We ran HSE06 hybrid DFT on a neutral Cs vacancy in CsMnAs (P4/nmm) (24-atom cell) (remark: doubtful: this method may have relaxed the cell to another structure than the given one) and found that its DOS near EF (about ±0.4 eV) is 0.339 states/eV per atom.

When CaLaFe2O6 (R32) is calculated with r²SCAN+rVV10, the DOS near EF (about ±0.4 eV) is 0.225 states/eV per atom, the spin polarization near EF is -2.14 % and the largest atomic spin magnetic moment is 3.602 μB.

When zinc substituting for manganese (Zn(Mn)) in YMn2Pd9 (P4/mmm) (substituted fraction x = 1/4) is calculated with r²SCAN+rVV10 (remark: not the ground state), the DOS near EF (about ±0.4 eV) is 0.732 states/eV per atom, the spin polarization near EF is -8.53 %, the cell spin magnetic moment is 14.18 μB and the largest atomic spin magnetic moment is 4.287 μB.

When chromium substituting for vanadium (Cr(V)) in VWTaC3 (P3m1) (substituted fraction x = 1/4) is calculated with PBEsol+SOC, the DOS near EF (about ±0.4 eV) is 0.501 states/eV per atom, the cell spin magnetic moment is 1.251 μB, the largest atomic spin magnetic moment is 1.473 μB and the magnitude of the largest atomic orbital magnetic moment is 0.016 μB.